DFT results

formula & system & theory & remark & thermochemical onset at 0 K [eV] \\
\hline
loss of Cl⁻ from GeCl$_2$(OH$_2$) on gas-phase electron attachment to leave neutral GeCl(OH$_2$) & - & r2SCAN-D4//ωB97X-D3(BJ) & not checked against measurements & 0.64 \\
dissociative electron attachment to gas-phase Si(CF$_3$)F yielding Si(CF$_3$)⁻ + F & - & ωB97M-V//ωB97X-D3(BJ) & not checked against measurements & 4.57 \\
the gas-phase dissociative electron attachment e⁻ + Mo(NtBu)F → MoF⁻ + NtBu & - & ωB97M-V//ωB97X-D3(BJ) & not checked against measurements; a ground state's spin is unsure & 3.79 \\
gas-phase dissociative electron attachment e⁻ + EtCpH → C5H5 (SMILES [C]1=CC=CC1) + C2H5⁻ & parent molecule: 1-ethylcyclopentadiene & r2SCAN-D4//ωB97X-D3(BJ) & not checked against measurements & 4.60 \\